DFT results

Task: estimate the PBEsol+DMFT at 600 K, paramagnetic result for La3Ta2N6 (space group I4/mmm).
Answer: mass enhancement by DMFT 1.02, electronic heat capacity coefficient γ by DMFT, per formula unit 4.5 mJ/(mol K²), instantaneous local moment by DMFT 1.486 μB, lasting local moment by DMFT 0.04 μB and paramagnet's gap by DMFT 0.0 eV

Task: estimate the HSE06 result for LiCrTiO4 (space group Imma).
Answer: volume 10.2 Å³/atom

Task: estimate the r2SCAN result for a (20-21)-oriented Pt2TmB surface (space group #180).
Answer: surface energy 1.90 J/m2

Task: estimate the r2SCAN+U result for cubic spinel cobalt ferrite.
Answer: shear modulus 71 GPa and Young's modulus 190 GPa